Simulation summary

TaWN₂ (#25) by r2SCAN+rVV10 → D(E) averaged from about 0.4 eV below to about 0.4 eV above EF 0.381 states/eV per atom
InGaPSb (#160), Cd atom occupying a Ga lattice site, 14.3% Cd doping by PBEsol+D3(BJ) → D(E) averaged from about 0.4 eV below to about 0.4 eV above EF 0.140 states/eV per atom
Hf₂Zr₃NbN₆ (#10) by DFT (r2SCAN) → D(E) averaged from about 0.4 eV below to about 0.4 eV above EF 0.298 states/eV per atom
MgCu2-type SrAl2 (Fd-3m), neutral Sr vacancy, 24-atom cell by LAK → D(E) averaged from about 0.4 eV below to about 0.4 eV above EF 0.503 states/eV per atom
CSi₃ (#10) by DFT (PBE) → D(E) averaged from about 0.4 eV below to about 0.4 eV above EF 0.164 states/eV per atom
LaRu2P2 (I4/mmm) by DFT (PBE) → D(E) averaged from about 0.4 eV below to about 0.4 eV above EF 0.503 states/eV per atom
CaIn₂ (#63), Pb atom occupying an In lattice site, +1% equibiaxial strain parallel to (10-10), Pb doping level 25% by DFT (r2SCAN) → D(E) averaged from about 0.4 eV below to about 0.4 eV above EF 0.361 states/eV per atom
Pt₃NiAl₆ (#156) by DFT (r2SCAN) → D(E) averaged from about 0.4 eV below to about 0.4 eV above EF 0.189 states/eV per atom
Ti₂CN (#47) by DFT (PBE) → D(E) averaged from about 0.4 eV below to about 0.4 eV above EF 0.316 states/eV per atom
WC-type molybdenum monocarbide, neutral missing Mo atom, 36 atoms per supercell by DFT (PBE) → D(E) averaged from about 0.4 eV below to about 0.4 eV above EF 0.317 states/eV per atom
iron chromium sulfide (#141), Co atom occupying a Cr lattice site, site fraction 1/8 by rev-vdW-DF2 → D(E) averaged from about 0.4 eV below to about 0.4 eV above EF 0.561 states/eV per atom, spin polarization P close to the Fermi level 64.97 %, total spin magnetic moment of the cell 5.436 μB, maximum atom-resolved spin moment 2.728 μB
CoAgAl₄ (#166) by DFT (r2SCAN) → D(E) averaged from about 0.4 eV below to about 0.4 eV above EF 0.463 states/eV per atom
Ni₃Al₅ (#12), Ga atom occupying an Al lattice site (next to 7 Al and 5 Ni), site fraction 1/20 by DFT (LDA) → D(E) averaged from about 0.4 eV below to about 0.4 eV above EF 0.404 states/eV per atom
Al₁₂Ag₃Au (#229) by WC → D(E) averaged from about 0.4 eV below to about 0.4 eV above EF 0.399 states/eV per atom
MnFe₃Ni₁₂ (#123), Co atom occupying a Ni lattice site (site 2 of 5), 4.17% Co doping by optB88-vdW → D(E) averaged from about 0.4 eV below to about 0.4 eV above EF 0.931 states/eV per atom, spin polarization P close to the Fermi level -37.09 %, total spin magnetic moment of the cell 38.04 μB, maximum atom-resolved spin moment 3.090 μB
Nb₂W₂S₅Se₃ (#156), neutral antisite Nb on the W sublattice (next to 3 S and 3 Se), 48 atoms per supercell by PBE+D3(BJ) (remark: doubtful) → D(E) averaged from about 0.4 eV below to about 0.4 eV above EF 0.443 states/eV per atom
GaBSb₂ (#160), neutral antisite Sb on the B sublattice, 28 atoms per supercell by DFT (LDA) → D(E) averaged from about 0.4 eV below to about 0.4 eV above EF 0.146 states/eV per atom
pyrite-type nickel disulfide (#205), Se atom occupying a S lattice site, site fraction 1/16 by DFT (LDA) → D(E) averaged from about 0.4 eV below to about 0.4 eV above EF 0.701 states/eV per atom
Ir₃Pt (#65) by vdW-DF-cx → D(E) averaged from about 0.4 eV below to about 0.4 eV above EF 1.232 states/eV per atom
RuIrCu6Al8 (Cmmm), Ni substituting for Cu (next to 8 Al and 6 Cu), 16.7% Ni by revPBE → D(E) averaged from about 0.4 eV below to about 0.4 eV above EF 0.218 states/eV per atom
Li₄Mg₃Cd (#166), Au atom occupying a Mg lattice site (14-fold site), 16.7% Au doping by DFT (r2SCAN) → D(E) averaged from about 0.4 eV below to about 0.4 eV above EF 0.348 states/eV per atom
B2 cobalt aluminide by DFT (r2SCAN) (remark: doubtful) → D(E) averaged from about 0.4 eV below to about 0.4 eV above EF 0.372 states/eV per atom
tetragonal molybdenum monoboride, (110) face, 6.6 Å thick film by DFT (PBEsol) → D(E) averaged from about 0.4 eV below to about 0.4 eV above EF 0.504 states/eV per atom
Ge₅Si₂C₅ (#6) by SCAN → D(E) averaged from about 0.4 eV below to about 0.4 eV above EF 0.076 states/eV per atom